Relaxed structures from a DFT study of one H2 molecule on free-standing monolayer 1H-MoTe2 with one Te vacancy in the upper face

They can include metastable forms, forms that only their symmetry keeps from distorting, and reference structures, such as a clean host or a free molecule. Many lattices were held, and may come from another functional. Learned potentials proposed many of the starting structures, and made any amorphous part.

A sheet (21 Mo and 41 Te atoms), relaxed in r2SCAN+rVV10:
62
Lattice="15.9507 3.0697 0 -10.6338 12.2789 0 0 0 18" pbc="T T F"
Te 0 -0.001 7.081
Te -1.784 3.03 7.269
Te 1.786 3.025 7.275
Te 5.326 3.072 7.325
Te 8.875 3.08 7.324
Te 12.439 3.103 7.275
Te -3.549 6.13 7.314
Te 0.002 6.133 7.305
Te 3.548 6.124 7.323
Te 7.089 6.14 7.338
Te 10.628 6.146 7.326
Te -5.325 9.211 7.305
Te -1.772 9.21 7.311
Te 1.783 9.211 7.314
Te 5.314 9.2 7.325
Te 8.845 9.215 7.324
Te -7.117 12.309 7.269
Te -3.551 12.287 7.314
Te 0.005 12.284 7.305
Te 3.584 12.287 7.269
Te 7.043 12.289 7.275
Mo 1.63 0.933 8.994
Mo 14.329 4.014 8.995
Mo 5.31 13.47 8.994
Mo 5.289 1.022 9.099
Mo 0 4.035 9.053
Mo 3.533 4.062 9.104
Mo 7.1 4.089 9.126
Mo 10.668 4.098 9.105
Mo 12.421 7.139 9.099
Mo -5.326 7.164 9.107
Mo -1.774 7.154 9.1
Mo 1.776 7.156 9.107
Mo 5.308 7.156 9.126
Mo 8.859 7.174 9.126
Mo -3.553 10.238 9.1
Mo 0.009 10.236 9.1
Mo -7.14 10.262 9.053
Mo 3.558 10.257 9.099
Mo 7.067 10.259 9.105
Mo -1.767 13.309 9.107
Mo 1.823 13.33 9.053
Te 1.708 2.942 10.842
Te -1.708 2.953 10.846
Te 12.55 3.077 10.843
Te -7.222 12.282 10.846
Te 3.614 12.392 10.847
Te 7.01 12.399 10.843
Te 5.306 3.054 10.907
Te 8.899 3.066 10.907
Te -3.539 6.125 10.892
Te -0.001 6.087 10.869
Te 3.524 6.109 10.907
Te 7.089 6.14 10.919
Te 10.653 6.138 10.907
Te -5.363 9.237 10.87
Te -1.772 9.209 10.89
Te 1.783 9.223 10.893
Te 5.308 9.227 10.907
Te 8.845 9.243 10.907
Te -3.561 12.281 10.893
Te 0.047 12.304 10.87

A sheet (2 H, 21 Mo and 41 Te atoms), relaxed in r2SCAN+rVV10:
64
Lattice="15.9507 3.0697 0 -10.6338 12.2789 0 0 0 18" pbc="T T F"
Te 0 -0.001 4.581
Te -1.785 3.031 4.767
Te 1.786 3.025 4.773
Te 5.325 3.071 4.825
Te 8.874 3.08 4.822
Te 12.438 3.104 4.773
Te -3.548 6.13 4.813
Te 0.002 6.132 4.803
Te 3.548 6.123 4.822
Te 7.089 6.139 4.837
Te 10.628 6.146 4.824
Te -5.324 9.21 4.804
Te -1.772 9.209 4.809
Te 1.783 9.211 4.812
Te 5.315 9.201 4.825
Te 8.847 9.215 4.823
Te -7.117 12.308 4.768
Te -3.552 12.287 4.813
Te 0.005 12.284 4.803
Te 3.585 12.287 4.767
Te 7.044 12.289 4.774
Mo 1.631 0.934 6.494
Mo 14.326 4.015 6.493
Mo 5.311 13.468 6.493
Mo 5.288 1.022 6.598
Mo 0 4.034 6.551
Mo 3.532 4.061 6.604
Mo 7.1 4.088 6.626
Mo 10.667 4.097 6.603
Mo 12.422 7.138 6.597
Mo -5.325 7.163 6.606
Mo -1.774 7.153 6.599
Mo 1.776 7.155 6.605
Mo 5.308 7.155 6.626
Mo 8.86 7.174 6.626
Mo -3.552 10.238 6.599
Mo 0.009 10.236 6.598
Mo -7.139 10.261 6.552
Mo 3.558 10.258 6.597
Mo 7.069 10.259 6.604
Mo -1.768 13.309 6.605
Mo 1.823 13.33 6.551
Te 1.708 2.942 8.342
Te -1.708 2.953 8.345
Te 12.549 3.078 8.341
Te -7.223 12.281 8.346
Te 3.614 12.393 8.345
Te 7.01 12.398 8.343
Te 5.305 3.053 8.406
Te 8.899 3.066 8.407
Te -3.538 6.123 8.392
Te -0.001 6.087 8.368
Te 3.523 6.109 8.407
Te 7.089 6.139 8.42
Te 10.654 6.137 8.406
Te -5.361 9.236 8.369
Te -1.772 9.209 8.389
Te 1.783 9.222 8.391
Te 5.309 9.227 8.406
Te 8.846 9.243 8.407
Te -3.561 12.281 8.392
Te 0.046 12.304 8.368
H 15.905 3.06 13.188
H 5.686 14.768 13.419

A sheet (2 H, 21 Mo and 41 Te atoms), relaxed in r2SCAN+rVV10:
64
Lattice="15.9507 3.0697 0 -10.6338 12.2789 0 0 0 18" pbc="T T F"
Te 15.922 3.075 7.117
Te 12.412 3.116 7.228
Te -1.802 3.174 7.151
Te -0.004 6.201 7.249
Te 7.125 12.242 7.166
Te 3.56 12.307 7.23
Te 1.733 3.027 7.305
Te 5.281 3.076 7.301
Te 8.844 3.093 7.281
Te 3.521 6.136 7.286
Te 7.069 6.136 7.287
Te -3.551 6.184 7.255
Te 10.618 6.159 7.256
Te -5.306 9.233 7.25
Te 1.771 9.245 7.273
Te 5.304 9.208 7.269
Te 8.857 9.209 7.257
Te -1.772 9.263 7.268
Te -7.153 12.31 7.283
Te -3.572 12.32 7.292
Te 0.007 12.329 7.282
Mo 14.255 4.263 8.926
Mo 5.466 13.33 8.938
Mo -3.538 4.115 9.032
Mo -0.072 4.136 9.016
Mo 10.644 4.121 9.049
Mo -5.331 7.185 9.047
Mo -7.125 10.221 9.017
Mo 3.556 10.275 9.049
Mo 7.088 10.26 9.041
Mo 1.821 13.362 9.042
Mo 1.593 0.898 9.063
Mo 5.258 1.028 9.087
Mo 3.501 4.088 9.084
Mo 7.071 4.095 9.088
Mo -1.777 7.208 9.052
Mo 1.763 7.194 9.068
Mo 5.299 7.167 9.074
Mo 8.853 7.178 9.062
Mo -3.556 10.264 9.066
Mo 0.004 10.275 9.067
Mo -1.781 13.339 9.078
H -0.249 0.949 9.944
H -9.905 11.641 9.944
Te 1.663 3.001 10.81
Te -1.766 3.098 10.84
Te 12.551 3.161 10.773
Te -3.551 6.164 10.831
Te -0.018 6.162 10.843
Te 10.646 6.162 10.842
Te -5.344 9.235 10.836
Te 5.313 9.238 10.846
Te 8.852 9.233 10.844
Te -7.206 12.253 10.846
Te 0.04 12.34 10.846
Te 7.087 12.311 10.842
Te 3.66 12.399 10.78
Te 5.276 3.073 10.883
Te 8.884 3.1 10.869
Te 3.513 6.146 10.87
Te 7.08 6.155 10.867
Te -1.775 9.25 10.856
Te 1.785 9.262 10.856
Te -3.568 12.304 10.867

A sheet (2 H, 21 Mo and 41 Te atoms), relaxed in r2SCAN+rVV10:
64
Lattice="15.9507 3.0697 0 -10.6338 12.2789 0 0 0 18" pbc="T T F"
Te 0.003 0.001 5.908
Te -1.782 3.032 6.096
Te 1.79 3.026 6.1
Te 12.441 3.106 6.101
Te -3.546 6.133 6.142
Te 0.005 6.132 6.131
Te -5.323 9.212 6.131
Te -1.77 9.21 6.139
Te 1.784 9.211 6.142
Te -7.113 12.31 6.094
Te -3.547 12.287 6.141
Te 0.009 12.286 6.131
Te 3.586 12.288 6.096
Te 7.045 12.29 6.101
Te 5.33 3.073 6.15
Te 8.877 3.081 6.151
Te 3.55 6.126 6.152
Te 7.092 6.142 6.167
Te 10.63 6.149 6.151
Te 5.316 9.202 6.152
Te 8.85 9.216 6.152
Mo 1.635 0.934 7.819
Mo 14.33 4.016 7.821
Mo 5.311 13.471 7.82
Mo 5.292 1.023 7.925
Mo 0.003 4.035 7.88
Mo 3.535 4.062 7.931
Mo 10.671 4.1 7.931
Mo 12.423 7.14 7.926
Mo -5.323 7.165 7.934
Mo -1.77 7.154 7.928
Mo 1.778 7.155 7.934
Mo -3.55 10.239 7.927
Mo 0.011 10.238 7.927
Mo -7.138 10.264 7.879
Mo 3.56 10.259 7.926
Mo 7.07 10.26 7.932
Mo -1.764 13.31 7.934
Mo 1.826 13.333 7.88
Mo 7.102 4.09 7.953
Mo 5.311 7.158 7.955
Mo 8.864 7.175 7.955
Te 1.711 2.941 9.669
Te -1.706 2.954 9.675
Te 5.308 3.055 9.734
Te 8.901 3.069 9.734
Te 12.553 3.08 9.67
Te -3.537 6.126 9.72
Te 0.002 6.086 9.698
Te 3.526 6.109 9.734
Te 7.092 6.141 9.747
Te 10.657 6.139 9.736
Te -5.361 9.238 9.697
Te -1.77 9.21 9.717
Te 1.785 9.222 9.72
Te 5.311 9.229 9.736
Te 8.848 9.245 9.735
Te -7.22 12.283 9.674
Te -3.558 12.283 9.719
Te 0.05 12.306 9.697
Te 3.616 12.394 9.675
Te 7.011 12.401 9.67
H 5.301 15.337 11.351
H 0.055 0.036 12.092

A sheet (2 H, 21 Mo and 41 Te atoms), relaxed in r2SCAN+rVV10:
64
Lattice="15.9507 3.0697 0 -10.6338 12.2789 0 0 0 18" pbc="T T F"
Te 0.006 0.003 5.944
Te -1.78 3.035 6.136
Te 1.792 3.028 6.141
Te 12.443 3.107 6.141
Te -7.109 12.312 6.136
Te 3.589 12.289 6.136
Te 7.049 12.292 6.141
Te 5.333 3.075 6.192
Te 8.879 3.082 6.193
Te -3.543 6.134 6.183
Te 0.008 6.135 6.173
Te 3.553 6.127 6.194
Te 7.096 6.143 6.208
Te 10.632 6.15 6.192
Te -5.318 9.213 6.172
Te -1.767 9.211 6.181
Te 1.787 9.212 6.184
Te 5.319 9.202 6.192
Te 8.852 9.218 6.194
Te -3.544 12.289 6.184
Te 0.011 12.287 6.173
Mo 1.635 0.935 7.859
Mo 0.005 4.037 7.921
Mo 14.334 4.018 7.859
Mo -7.134 10.264 7.92
Mo 1.829 13.334 7.92
Mo 5.316 13.475 7.859
Mo 5.295 1.026 7.967
Mo -3.524 4.072 7.967
Mo 3.538 4.063 7.972
Mo 7.105 4.092 7.996
Mo 10.674 4.102 7.972
Mo -5.32 7.167 7.976
Mo -1.768 7.155 7.97
Mo 1.781 7.157 7.977
Mo 5.314 7.159 7.996
Mo 8.866 7.177 7.996
Mo -3.547 10.241 7.97
Mo 0.015 10.239 7.97
Mo 3.563 10.26 7.967
Mo 7.072 10.262 7.972
Mo -1.761 13.311 7.976
Te 1.713 2.942 9.71
Te -1.702 2.953 9.714
Te 12.558 3.082 9.709
Te 0.004 6.088 9.74
Te -5.358 9.24 9.739
Te -7.218 12.284 9.714
Te 0.053 12.308 9.739
Te 3.621 12.398 9.713
Te 7.014 12.404 9.71
Te 5.311 3.057 9.776
Te 8.905 3.07 9.776
Te -3.534 6.126 9.761
Te 3.53 6.11 9.776
Te 7.095 6.142 9.789
Te 10.66 6.14 9.776
Te -1.766 9.211 9.76
Te 1.788 9.224 9.762
Te 5.314 9.231 9.777
Te 8.85 9.247 9.776
Te -3.556 12.284 9.762
H 0.25 0.062 11.739
H 4.921 15.216 12.056
